## monoclinic Ga7Ge5 (gallium germanide) (Cm)
PET-OMAD-S (machine-learned potential) results
remark: doubtful
modulus of rigidity (Hill average): 23.12 GPa
Hill-averaged Young's modulus: 62.84 GPa
polycrystalline Poisson's ratio ν (Hill average): 0.359
polycrystalline longitudinal elastic wave velocity vl: 4.014 km/s
vt (polycrystal): 1.881 km/s
Debye temperature (elastic): 240.4 K